Calculations on a surface Cu atom (bonded to 9 Cu, and to C and Al of the adsorbate; 0.2 Å above the adsorbate-free surface's top heavy atom) beside intact adsorbed AlMe3 on pristine Cu(111) (surface concentration Γ = 1.14 nm⁻²) with r²SCAN ΔSCF on r²SCAN+rVV10 geometries (remark: its lab check passed, but had no case like this) yield a Cu 2p3/2 core-level binding energy (CLBE, Fermi-level reference, aligned to one measured peak) of 932.78 eV, a Cu 2p3/2 chemical shift referenced to the substrate's own Cu 2p3/2 line of -0.02 eV, an initial-state part of BE(Cu 2p3/2) − BE(substrate Cu 2p3/2) of 0.12 eV and a final-state contribution to the Cu 2p3/2 core-level shift relative to the substrate peak of -0.14 eV.